Simulation summary

crystal  symmetry  case  theory  surface energy [J/m²]
Ti2CN  R-3m  (11-20) surface, 6.0 Å film  DFT-PBEsol  3.48